Sr2IrGe (space group R3m, rhombohedral) by DFT (r2SCAN) (remark: doubtful) -> mean Fermi velocity 3.568 10⁵ m/s
NiPdHg2 (space group P4/mmm) by TPSS (remark: doubtful) -> mean Fermi velocity 4.545 10⁵ m/s
ScRhPtSn (space group I-4m2, tetragonal) by DFT (LDA) -> mean Fermi velocity 2.701 10⁵ m/s
SnSb3 (space group Pmm2, orthorhombic) by WC (remark: doubtful) -> mean Fermi velocity 6.313 10⁵ m/s
SrIn2 (space group P6/mmm) by DFT (LDA) -> mean Fermi velocity 7.831 10⁵ m/s
Ba2ZnCd (space group Imm2) by r2SCAN+SOC -> mean Fermi velocity 3.906 10⁵ m/s
CaZrPI (space group R3m, rhombohedral) by hybrid DFT (HSE06) -> mean Fermi velocity 1.818 10⁵ m/s
HfPdHg2 (space group P4/mmm) by DFT (PBEsol) (remark: doubtful) -> mean Fermi velocity 4.435 10⁵ m/s
NbZrN2 (space group P-6m2, hexagonal), on the lattice of HfZrN2 by DFT (r2SCAN) (remark: doubtful) -> mean Fermi velocity 4.030 10⁵ m/s
InNbPt2 (space group P4/mmm) by DFT (LDA) (remark: doubtful) -> mean Fermi velocity 4.143 10⁵ m/s
iridium oxide (IrO2) (space group R-3m, rhombohedral) by r2SCAN+rVV10 -> mean Fermi velocity 2.408 10⁵ m/s
CV2 (space group P-3m1), +2% biaxial strain in the (11-20) plane, other dimensions held by SCAN -> mean Fermi velocity 2.283 10⁵ m/s
Ti3Sn (space group Pm-3m, cubic), -1.2% biaxial strain in the (110) plane by MS-B86bl (remark: doubtful) -> mean Fermi velocity 1.875 10⁵ m/s
Ni3Ga (space group I4/mmm, tetragonal), +0.75% uniaxial strain along [110] by SOGGA11 -> mean Fermi velocity 1.568 10⁵ m/s, energy relative to the unstrained cell 0.084 meV/atom, uniaxial stress, positive in tension 0.844 GPa
ordered GaTe0.5S0.5 (space group P4/mmm, tetragonal) by DFT (LDA) (remark: doubtful) -> mean Fermi velocity 9.103 10⁵ m/s
MgAu2Ga (space group Fm-3m, cubic), +2.4% biaxial strain in the (001) plane by GW (G₀W₀@PBEsol) (remark: doubtful) -> mean Fermi velocity 11.76 10⁵ m/s